Calculated properties

Compound	Space group	Case	Theory	Remark	Result
TiCu2Ir	Fm-3m	-	DFT-r2SCAN	-	formation energy -0.2 eV per atom
ordered Ga₀.₄Al₀.₆As	No. 8	uniaxially strained by -2.4% along [100], zero transverse strain	DFT-r2SCAN	without LO-TO splitting	highest zone-center phonon frequency 383 cm⁻¹
CsCaP	No. 129	biaxial ε_∥ = +0.5%, (001) plane	optB88-vdW	-	energy relative to the unstrained cell 0.274 meV/atom; mean in-plane stress, positive in tension 0.242 GPa
Ga2Al2As3Sb	Cmm2	-	DFT-HSE06	-	calculated smallest direct gap 1.150 eV
PdAuCu2	R3m	-	N12	-	calculated band gap 0.0 eV
Zr₃IrAu₂Zn₃	No. 189	-	r2SCAN+rVV10	-	formation energy -0.5 eV per atom
BaSr₃Mg₂As₄	No. 8	-	DFT-PBEsol	doubtful	mean electronic relative permittivity 9.123; long-wavelength refractive index (mean over directions) 3.020
SnSi3	R3m	-0.8% biaxial strain in the (0001) plane	GFN1-xTB (tight binding)	-	energy relative to the unstrained cell 1.366 meV/atom; mean in-plane stress, positive in tension -1.152 GPa
MoNi5	P-62m	-	DFT (LDA)	-	volume 11 Å³ per atom
Ag₂HfWO₆	No. 148	-	DFT-HSE06	-	formation energy -1.9 eV per atom
In₂GaAl₂N₅	No. 160	-	DFT-PBEsol	-	bulk modulus 166 GPa
D022 VPt3	I4/mmm	+0.75% uniaxial strain along [110]	DFT-HSE06	-	calculated band gap 0.0 eV
Mo2Mn3Si	R-3m	-	r2SCAN+rVV10	-	net magnetic moment 0.8 μB per atom
ordered In₀.₇₅Al₀.₂₅N	No. 215	biaxial ε_∥ = +1%, (001) plane	GFN1-xTB (tight binding)	-	energy relative to the unstrained cell 1.039 meV/atom; mean in-plane stress, positive in tension 1.034 GPa
Pb₂Ge₂STe₃	No. 160	biaxial ε_∥ = +3.6%, (0001) plane	PET-OMat-S (machine-learned potential)	-	lowest optical phonon at the zone centre (negative if imaginary) -36.39 cm⁻¹
LaMnSi₂	No. 63	-	SevenNet-0 (machine-learned potential)	-	formation energy -0.6 eV per atom